Formula; Case; Functional; Remark; Nearest-neighbor distance from the molecule's C to surface Pt [angstrom]; Nearest-neighbor distance from the molecule's O to surface Pt [angstrom]; Increase in d(C-C) over its gas-phase value for the adsorbed molecule's most stretched C-C bond [%]; net Bader charge of the adsorbed molecule [e]
clean Pt(111) surface; acetylacetone (enol) adsorbed, A = 1.07 nm² per cell; r2SCAN+rVV10; its electronic state is in doubt; 2.10; 2.18; 9; -0.05